F6 K1 Mo1 Zn1 (Imma) by r2SCAN+U shifted to the HSE06 gap => onset of direct absorption at 1 per μm 5.10 eV, calculated onset above band gap 1.06 eV, onset of direct absorption at 10 per μm 6.74 eV, direct absorption at 589 nm 0.00 per μm, efficiency of an ideal solar cell 0.5 μm thick by direct absorption 0.0 %
Au4 Ga7 Y3 (C2/m) by r2SCAN meta-GGA => mean Bader basin volume (Y) 15.7 Å³, mean Bader basin volume (Au) 25.3 Å³, mean Bader basin volume (Ga) 16.9 Å³